{"compound": "hexagonal MnCoGe", "system": "silicon substitutional on germanium, 1/12 substitution", "method": "HSE06 hybrid DFT", "remark": "doubtful: it includes the strain energy of another functional's geometry", "substitutional energy [eV]": -0.4}
{"compound": "Cr3Si-type V3Pt", "system": "tungsten substitutional on vanadium, 1/24 substitution", "method": "r2SCAN+SOC", "remark": "doubtful: it includes the strain energy of another functional's geometry", "substitutional energy [eV]": 0.8}
{"compound": "Mg3Cd3S4Te2", "space_group": "Cm", "system": "zinc substitutional on magnesium (site 1 of 3), 1/9 substitution", "method": "PET-MAD-S 1.6 (machine-learned potential)", "substitutional energy [eV]": 1.4}
{"compound": "V11Ru", "space_group": "C2/m", "system": "hafnium substitutional on vanadium (site 3 of 5), 1/22 substitution", "method": "MACE-MPA-0 (machine-learned potential)", "substitutional energy [eV]": 1.0}
{"compound": "ScPd4As2", "space_group": "P42/mnm", "system": "lead substitutional on arsenic, 1/8 substitution", "method": "DFT-LDA", "remark": "doubtful: it includes the strain energy of another functional's geometry", "substitutional energy [eV]": 1.2}
{"compound": "TiMo3N4", "space_group": "P63/mmc", "system": "oxygen substitutional on nitrogen (next to 6 Mo), 1/16 substitution", "method": "DFT-LDA", "remark": "doubtful: it includes the strain energy of another functional's geometry", "substitutional energy [eV]": -0.7}
{"compound": "VTiCN", "space_group": "R3m", "system": "oxygen substitutional on nitrogen (next to 6 Ti), 1/8 substitution", "method": "r2SCAN meta-GGA", "substitutional energy [eV]": -1.7}
{"compound": "fluorite-type AuAl2", "system": "copper substitutional on aluminum, 1/32 substitution", "method": "DFT-LDA", "remark": "doubtful: it includes the strain energy of another functional's geometry", "substitutional energy [eV]": 1.1}